Crystal, Space group, Case, Method, Remark, Result
amorphous Ga-Zn oxide (Ga:Zn = 1:2), -, "O atom (bonded to 4 Zn; 3.34 Å from the defect) at interstitial H (charge +1; as a hydroxyl; nearest metals Zn at 2.3 Å, Zn at 2.4 Å, Ga at 2.6 Å, Zn at 2.7 Å and Zn at 3.1 Å)", r²SCAN, "not checked against measurements; a learned potential made the glass; includes a lasting rearrangement of the glass; without the cell's charged background, about 0.2 eV higher per unit of positive charge; with the core hole its sign may differ", initial-state O 1s core-level binding energy shift relative to the O average in the defect-free film -0.05 eV; initial-state chemical shift of the O 1s XPS binding energy from the same atom's defect-free value 0.13 eV
"layered hexagonal phase of Zn0.67Mg0.33O with zirconium on 2.08% of the cation sites and a compensating cation-vacancy concentration of 2.08% of those sites, constrained to stay flat", -, "σ = 0, single SQS configuration, Zn30Mg16ZrO48", PBEsol, not checked against measurements, ΔE vs. wurtzite (B4) 29.7 meV per formula unit
monoclinic ZrO2, P21/c, "vacancy on O's site, fourfold O site, charge +2", r2SCAN + T-matrix, not checked against measurements; the defect's scattering is probably a little low; a charged defect's resonance can depend on the cell's size; the host's anharmonic force constants fit less well than usual; a lower structure may have been missed; this charge state may not be the stable one, "lowest resonance frequency of phonon scattering from scattering phase shifts, sharp and broad resonances alike 5.9 THz"
"SiCN etching in water (cluster Si(CH3)(NH2)2-NHSiH3, Si-N bond broken by 2 HF)", -, "reactants plus 3 explicit H2O, preformed etchant complex conc. 1 M, associative mechanism", ωB97M-V/C-PCM//B3LYP-D4, "this method missed its lab check; probably overstates the barrier, as another protonated group would leave first; ωB97M-V's Si-N barriers are far below those from measured etch rates", "ΔG‡(25 °C, largest rise from reactants or any earlier minimum) 39.6 kJ mol⁻¹; log10(k_Eyring/s⁻¹) per bond at 25 °C with 1 mol/L pre-associated etchant 5.9"
α-quartz SiO2, P3221, "vacancy–S complex (V_O–S_O), charge -1, spin 1/2, about C1 symmetry, nucleus: Si with 2 O at 1.66 to 1.69 Å, 1 S at 2.15 Å and 1 Si at 2.37 Å, with the most spin", PBEsol on HSE06 geometries, "a lower, rearranged state exists; the isotropic part lacks core polarization", ²⁹Si Fermi contact term -566 MHz; anisotropic part b of the silicon-29 hyperfine interaction (where A∥ = a + 2b) -22.1 MHz
p(2×2) asymmetric-dimer reconstruction of clean Si(100), -, "C atom (bonded to H and 2 C; one of 3 alike) of intact adsorbed phenol, adsorbate coverage of 0.85 per nm²", PBEsol ΔSCF on r2SCAN+rVV10 geometries, not checked against measurements, "core-level C 1s binding-energy shift (relative to C bonded to H and 2 C in gaseous phenol, a mean over 3 such atoms) -1.11 eV"
aqueous cleavage of the Si-O bond of the silicon oxynitride cluster model Si(NH2)2(OH)-OSiH3 by F⁻ with NH4⁺, -, "reactants plus 3 explicit H2O, preformed etchant complex conc. 1 M, associative mechanism", PBE0-D3(BJ)/SMD//B3LYP-D4, "this method missed its lab check; probably overstates the barrier, as another protonated group would leave first", "activation free energy at 25 °C (largest rise from the reactants or any earlier minimum, on or off the pathway) 71.2 kJ mol⁻¹; log10(k_Eyring/s⁻¹) per bond at 25 °C with 1 mol/L pre-associated etchant 0.3"
antimony replacing one cobalt atom in the outermost layer of the (110) surface of CoSi2 terminated by cobalt and silicon, -, Sb moves off-site on relaxation, rev-vdW-DF2, -, Sb height above the topmost atoms of the clean surface 0.88 Å; deviation of the antimony atom from the regular lattice position 0.88 Å; shortest Sb–Si distance 2.78 Å; q_Bader(Sb) -0.04 e; maximum relaxation distance of any host atom 0.40 Å
SiH2I adsorbed on the CH3O-precovered Si-terminated NbSi2(10-12) surface (7.8 CH3O/nm²), -, cell cross-section 1.53 nm^2, r2SCAN+rVV10//rev-vdW-DF2, "the same calculation in rev-vdW-DF2 missed its lab check on clean surfaces; the surface itself rearranges; the layer rearranges into a higher form than its reference, and a lower one may exist; an adsorbed state may be short-lived; a bond is so stretched that an adsorbate may be little more than its pieces; the clean surface was searched harder than the layer", weakening of adsorption relative to the clean surface (positive if weaker) 1.82 eV
Ta at the Σ7 (321)[-111] symmetric tilt grain boundary in fcc Cu, -, one solute atom per 0.96 nm², PBEsol, only its sign in r2SCAN was checked against measurements, "Rice-Wang change in work of separation per solute atom, solute at its most stable site on either fracture surface (negative if embrittling) 0.32 eV"
reaction Al(CH3)3* → Al(CH3)2* + CH3* on Al/Co-terminated CoAl(110) precovered with 6.6 Cl per nm², -, cell cross-section 0.91 nm^2, rev-vdW-DF2, "this method missed its lab check on clean surfaces' barriers; the saddle has no imaginary mode on a rigid slab; the layer rearranges into a higher form than its reference, and a lower one may exist; DFT didn't follow the whole path", forward activation barrier from the adsorbed reactant 0.27 eV; reverse activation barrier from the separately adsorbed products 0.89 eV
reaction Ti(CH3CH(CH3)O)4* → Ti(CH3CH(CH3)O)3* + CH3CH(CH3)O* on Si-terminated C54-TiSi2(111), -, -, harmonic transition-state theory on optB88-vdW//rev-vdW-DF2, the same calculation in rev-vdW-DF2 missed its lab check on barriers, log10 of the forward rate coefficient in s⁻¹ at 200 °C -2.6; log10 of the forward rate coefficient in s⁻¹ at 300 °C 0.0; log10 of the forward rate coefficient in s⁻¹ at 400 °C 1.9